DFT results

Formula & Space group & Functional & States at the Fermi level [per eV per atom] \\
\hline
Cu$_4$TlF$_7$ & Immm & r2SCAN+U & 0.38 \\